DFT results

PET-OMat-S (machine-learned potential) gives Ba4BiTe2Br [No. 139] (remark: without LO-TO splitting) a highest Γ-point phonon frequency of 96 cm^-1.